Task: estimate the r2SCAN result for trigonal CuLuTe$_2$ (P3m1) (temperature: 300).
Answer: κ$_L$,c(300 K) from DFT (r2SCAN) + phonon BTE 2.79 W m-1 K-1